First-principles data

With ωB97M-V/SMD//B3LYP-D4, we obtain for the reaction of the HF<sub>2</sub>⁻ anion with SiH<sub>3</sub>–GeH<sub>3</sub> (model compound for SiGe) that cleaves the Si–Ge linkage in water (3 further explicit waters, etchant at 1 mol/L, associative path) (remark: this method missed its lab check) an electronic energy of the reactant complex relative to the separated reactants of -15.6 kJ/mol, an electronic energy of the first transition state relative to the separated reactants (Si-F forms) of 8.8 kJ/mol, an electronic energy of the first intermediate relative to the separated reactants (adduct) of 4.6 kJ/mol, an electronic energy of the second intermediate relative to the separated reactants (with the bond broken and a new group on the center) of 17.4 kJ/mol, an electronic energy of the third transition state relative to the separated reactants (2 H transfers) of 56.6 kJ/mol and an electronic energy of the product complex relative to the separated reactants of -114.7 kJ/mol. With ωB97M-V/SMD//B3LYP-D4, we obtain for the aqueous cleavage of the Si-Ge bond of Si(OSiH3)(GeH3)2-GeH3 (a cluster model of SiGe under its native oxide) by F⁻ (3 further explicit waters, etchant at 1 mol/L, associative path) (remark: this method missed its lab check) an electronic energy of the reactant complex relative to the separated reactants of -29.6 kJ/mol, an electronic energy of the first transition state relative to the separated reactants (Si-F forms) of -5.5 kJ/mol, an electronic energy of the first intermediate relative to the separated reactants (adduct) of -36.9 kJ/mol, an electronic energy of the second intermediate relative to the separated reactants (with the bond broken and a new group on the center) of -27.6 kJ/mol, an electronic energy of the third transition state relative to the separated reactants (Si-O forms and H transfer) of 3.8 kJ/mol and an electronic energy of the product complex relative to the separated reactants of -115.1 kJ/mol. With ωB97M-V/SMD//B3LYP-D4, we obtain for the aqueous oxidation of the Ge-Ge bond of Ge(SiH3)2(OH)-GeH3 (a cluster model of SiGe) by HO2⁻ (3 further explicit waters, etchant at 1 mol/L, one-step oxidation) (remark: this method missed its lab check) an electronic energy of the reactant complex relative to the separated reactants of -45.7 kJ/mol, an electronic energy of the transition state relative to the separated reactants (2 Ge-O bonds form, Ge-Ge breaks, O-O breaks and H transfer) of 22.9 kJ/mol and an electronic energy of the product complex relative to the separated reactants of -405.6 kJ/mol. With ωB97M-V/SMD//B3LYP-D4, we obtain for Ge–H bond oxidation in Ge(GeH<sub>3</sub>)F<sub>2</sub>-H (germanium cluster model) by aqueous H<sub>2</sub>O<sub>2</sub> (3 further explicit waters, etchant at 1 mol/L, multistep oxidation) (remark: this method missed its lab check) an electronic energy of the reactant complex relative to the separated reactants of -31.1 kJ/mol, an electronic energy of the first transition state relative to the separated reactants (Ge-O forms and 2 H transfers) of 6.4 kJ/mol, an electronic energy of the intermediate relative to the separated reactants (adduct) of -9.6 kJ/mol and an electronic energy of the product complex relative to the separated reactants of -425.9 kJ/mol.